Simulation summary

According to HSEsol, ordered W0.5Mo0.5O3 [#65] has a theoretical E_gap of 1.16 eV.

According to r2SCAN, delafossite CrCuO2 (remark: not the ground state; doubtful) has a theoretical E_gap of 1.38 eV. Experimentally, CrCuO2 (R-3m) has a band gap of 3.2 eV.